DFT results

1. trirutile-type nickel tantalate, (110) surface, terminated by 2 O, with O beneath, from the bulk band edges: r2SCAN+U electron affinity 4.58 eV
2. PtS1.257Se0.743 (space group P-3m1, #164), disordered solid solution: r2SCAN+rVV10 ΔH_mix 7.2 meV/atom, interaction parameter Ω 0.046 eV per shared site, ρ 8.24 g/cm^3, volume in excess of the Vegard's law prediction 0.9 %
3. AgTe3 (space group Im-3m), (100) surface, ending in AgTe3 over AgTe3: r2SCAN+rVV10 electron work function 4.60 eV
4. thoreaulite (Ta2SnO6), W_Ta: DD-RSH-CAM (+/0) donor level above the valence band 1.78 eV, (+/0) donor level below the conduction band 1.72 eV, (0/-) acceptor level above the valence band 2.19 eV, (0/-) acceptor level below the conduction band 1.31 eV
5. In2IrSr (space group Cmcm, #63), (001) surface, In-terminated, with SrIr beneath: DFT-r2SCAN outward relaxation of surface In atoms relative to the slab center -0.07 angstrom
6. lithium amidoborane (space group Pbca, #61): DFT-HSE06 computed Eg (monolayer) 5.02 eV
7. Y8C3O (space group R-3m): r2SCAN+rVV10 computed Eg (monolayer) 0.00 eV
8. SnTiO4 (space group Cm, #8), N_O, Wyckoff 2a (0.79, 0, 0.45), at the chemical potential limit that most favors the defect: r2SCAN with HSE06 band edges defect formation energy at the valence band maximum (q = +3) 0.00 eV, defect formation energy at the valence band maximum (q = +2) 1.32 eV, defect formation energy at the valence band maximum (q = 0) 2.86 eV, defect formation energy at the valence band maximum (q = -1) 4.64 eV
9. potassium chromite (space group R-3m, #166), (10-14) surface, O-terminated, with KCr beneath, from the bulk band edges: r2SCAN+U valence band maximum below the vacuum level 2.98 eV
10. NiPt5 (space group Cmmm), (131) surface, ending in NiPt5 over NiPt5: DFT-r2SCAN mean of the two principal surface stresses (tension positive) 4.1 N/m
11. CaAl2O4 (space group P21/m), interstitial O: r2SCAN with HSE06 band edges (remark: further charges may be stable) (+/0) donor level above the valence band 1.12 eV, (+/0) donor level below the conduction band 5.76 eV, (0/-) acceptor level above the valence band 2.69 eV, (0/-) acceptor level below the conduction band 4.19 eV, (-/2-) double acceptor level above the valence band 3.82 eV, (-/2-) double acceptor level below the conduction band 3.06 eV
12. TiLiF5 (space group C2/c, #15), V_Li: r2SCAN with HSE06 band edges (remark: further charges may be stable) (+/-) transition level above the valence band 1.50 eV, (+/-) transition level below the conduction band 4.87 eV
13. ordered CuGaTe0.5S1.5 (space group C2, #5), (11-1) surface, Cu-terminated, with 2 S beneath, from the bulk band edges: DFT-HSE06 valence band maximum below the vacuum level 5.76 eV
14. C8H14N2O9Sr (space group C2/c), (100) surface, ending in half a plane of SrO over H: r2SCAN+rVV10 outward relaxation of surface Sr atoms relative to the slab center -0.47 angstrom, outward relaxation of surface O atoms relative to the slab center 0.39 angstrom
15. beta-silicon nitride, Si_N-Ge_Si complex: DFT-r2SCAN (remark: some electrons of Ge_Si–Si_N(-3) may be the host's own; Ge_Si–Si_N can rearrange into a lower defect) (-/3-) transition level above the valence band 4.82 eV
16. rhombohedral Sb2Se3 (space group R-3m), (01-111) surface, ending in Se (out of SbSe) over Sb (out of SbSe) and Se: r2SCAN+rVV10 mean of the two principal surface stresses (tension positive) 0.2 N/m